DFT results

| compound | space group | case | functional | remark | magnetic moment [μB/atom] | observed |
|---|---|---|---|---|---|---|
| trigonal VSSe | P3m1 | - | LDA | - | 0.18 | - |
| Ba2TiMnSb4 | I-4m2 | +0.75% shear strain between [110] and [001] | PBEsol | doubtful | 0.38 | - |
| Co | Fm-3m | - | WC | - | 1.60 | saturation moment per atom 1.74 μB (fcc, saturation magnetization) |
| PdIrCo4Pt2 | P2/m | - | r2SCAN | - | 1.15 | - |
| B2 NiMn | Pm-3m | - | PBE | - | 2.18 | - |
| orthorhombic CaFeOS | Cmc2₁ | -0.5% biaxial strain in the (001) plane | PBE | - | 0.00 | - |
| orthorhombic CrNbS₄ | Cmmm | spins alternating (010) planes | PBEsol | - | 0.00 | - |
| rhombohedral NdLa | R3̄m | - | PBEsol | - | 2.04 | - |
| tetragonal MnFe₃ | P4/mmm | - | rSCAN | - | 2.71 | - |
| tetragonal K₂ReF₄Cl₂ | P4/mmm | at 1.5 GPa | vdW-DF-cx | - | 0.31 | - |
| orthorhombic MnCoPdNi | Pmm2 | - | PBE | - | 1.60 | - |
| hexagonal CoNi₄Cu₅ | P6̄m2 | +1.5% biaxial strain in the (0001) plane | AM05 | - | 0.18 | - |